Crystal  System  Functional  Remark  Maximum host-atom displacement induced by all O atoms in the cell [Å]  Host deformation energy E$_{def}$ (per cell, all O atoms combined) [eV]
interstitial O in the subsurface of Si-terminated C54-TiSi$_{2}$(111)  axes a < b < c, the most weakly bound atom of an adsorbed layer of 4.4 O atoms/nm² (3 per cell), with the others left on the surface, most stable site up to 2.15 Å deep  rev-vdW-DF2  the clean surface is partly reconstructed; metastable, as a structure with a displaced host atom lies lower  1.05  1.97